First-principles data

With DFT-r2SCAN, we obtain for O at the asymmetric 31° grain boundary (-5 -3 4)/(-3 2 1) in θ-CuAl2 (lowest arrangement found, 3.63 solute atoms per nm²) (remark: not checked against measurements; the solute changed the boundary's structure) an average segregation energy per solute atom relative to the most stable site in bulk CuAl2 (negative if bound) of -0.35 eV.